Computed values

HSE06 hybrid DFT gives Ag3Al (#139) a mean density of states in a window of roughly ±0.2 eV centred on EF of 0.262 states/eV per atom and an average electron speed at the Fermi level of 13.29 10⁵ m/s.
HSE06 hybrid DFT predicts that V2Ni (Fmmm) (-1% biaxial strain in the (010) plane) has a mean density of states in a window of roughly ±0.2 eV centred on EF of 0.668 states/eV per atom, an average electron speed at the Fermi level of 4.550 10⁵ m/s, an E_strain of 2.453 meV atom⁻¹ and an average in-plane normal stress (+ tensile, − compressive) of -3.057 GPa.
DFT-LDA gives MoZr2TiN4 (#65) a mean density of states in a window of roughly ±0.2 eV centred on EF of 0.389 states/eV per atom.
GGA-PBEsol predicts that Ca2HfZrSb4 (#10) has a mean density of states in a window of roughly ±0.2 eV centred on EF of 0.221 states/eV per atom.
DFT-LDA gives ordered Hf0.25Ti0.75 (#63) a mean density of states in a window of roughly ±0.2 eV centred on EF of 1.212 states/eV per atom.
vdW-DF3-opt1 gives Pd2AuZn3 (#123) (+1% biaxial strain parallel to (001)) a mean density of states in a window of roughly ±0.2 eV centred on EF of 0.300 states/eV per atom, an E_strain of 0.775 meV atom⁻¹ and an average in-plane normal stress (+ tensile, − compressive) of 0.535 GPa.
r2SCAN meta-GGA predicts that MnFePt (Imm2) (on the lattice of MnFeNi) has a mean density of states in a window of roughly ±0.2 eV centred on EF of 0.872 states/eV per atom, an average electron speed at the Fermi level of 3.225 10⁵ m/s, a spin polarization near the Fermi level of 0.67 % and a largest single-site spin moment (m_max) of 3.131 μ_B.
GGA-PBEsol gives TaRh (#123) (in the unit cell of TaPt) a mean density of states in a window of roughly ±0.2 eV centred on EF of 0.841 states/eV per atom and an average electron speed at the Fermi level of 6.167 10⁵ m/s.
SCAN predicts that AlBAsSb (#25) has a mean density of states in a window of roughly ±0.2 eV centred on EF of 0.037 states/eV per atom.
GAM predicts that Ni3In2Se2 (R-3m) has a mean density of states in a window of roughly ±0.2 eV centred on EF of 0.578 states/eV per atom.
r2SCAN+SOC predicts that BaAuSn (#194) has a mean density of states in a window of roughly ±0.2 eV centred on EF of 0.957 states/eV per atom.
OFR2 gives PdAuIn2 (P-3m1) a mean density of states in a window of roughly ±0.2 eV centred on EF of 0.412 states/eV per atom and an average electron speed at the Fermi level of 9.365 10⁵ m/s.
vdW-DF-cx predicts that Si2CGe (#115) (at p = 5 GPa) has a mean density of states in a window of roughly ±0.2 eV centred on EF of 0.180 states/eV per atom and an average electron speed at the Fermi level of 4.826 10⁵ m/s.
LAK predicts that BaSc2O2 (#139) has a mean density of states in a window of roughly ±0.2 eV centred on EF of 0.329 states/eV per atom.
r2SCAN+D3(BJ) gives 1T-NbTe2 (at p = 0.5 GPa) a mean density of states in a window of roughly ±0.2 eV centred on EF of 0.623 states/eV per atom and an average electron speed at the Fermi level of 4.608 10⁵ m/s.
TASK predicts that AuMnS2 (#166) has a mean density of states in a window of roughly ±0.2 eV centred on EF of 0.466 states/eV per atom, an average electron speed at the Fermi level of 3.678 10⁵ m/s, a spin polarization near the Fermi level of 43.03 % and a largest single-site spin moment (m_max) of 3.628 μ_B.
HSE06 hybrid DFT gives Sc2CdGa (Fm-3m) a mean density of states in a window of roughly ±0.2 eV centred on EF of 0.520 states/eV per atom and an average electron speed at the Fermi level of 4.369 10⁵ m/s.
WC gives LaCo2Ge2 (I4/mmm) a mean density of states in a window of roughly ±0.2 eV centred on EF of 0.903 states/eV per atom.
HSE06 hybrid DFT gives MgSn2 (P-62m) (on the lattice of MgIn2) (remark: doubtful) a mean density of states in a window of roughly ±0.2 eV centred on EF of 0.511 states/eV per atom.
LDA (VWN) gives Bi4Se2S (#166) (at p = 1.5 GPa) a mean density of states in a window of roughly ±0.2 eV centred on EF of 0.111 states/eV per atom.
HISS predicts that La6InPb3 (Pmm2) (remark: doubtful: it relaxed to a cell whose proportions differ from the given one's by over 8%) has a mean density of states in a window of roughly ±0.2 eV centred on EF of 0.694 states/eV per atom.
DFT-LDA gives Hf2InC MAX phase (at p = 12 GPa) a mean density of states in a window of roughly ±0.2 eV centred on EF of 0.241 states/eV per atom.
DFT-LDA gives Sr2Ga3Al (P-6m2) (remark: doubtful) a mean density of states in a window of roughly ±0.2 eV centred on EF of 0.474 states/eV per atom.
HSE06 hybrid DFT gives HfCdGa2 (#123) a mean density of states in a window of roughly ±0.2 eV centred on EF of 0.279 states/eV per atom, an average electron speed at the Fermi level of 8.213 10⁵ m/s, a Hill-averaged shear modulus GH of 51.47 GPa, a Young's modulus (Voigt–Reuss–Hill average) of 131.9 GPa, a C11 of 162.8 GPa and a C12 of 69.75 GPa.